We ran DD-PBE0 on O at an interstitial site in a-InGaZnO4 (at a site where it rests at charge 0 as a peroxide ion, with O bonded to In at 2.15 Å, Ga at 2.20 Å, In at 2.30 Å, and O bonded to Ga at 1.95 Å, Zn at 2.13 Å) (remark: a learned potential made the glass; not checked against measurements, and a related check on crystals missed; one site in one model; includes a lasting rearrangement of the glass) and found that its charge-state transition level (0/2-) under the CBM is 1.09 eV and its charge-state transition level (0/2-) referenced to the VBM is 2.26 eV.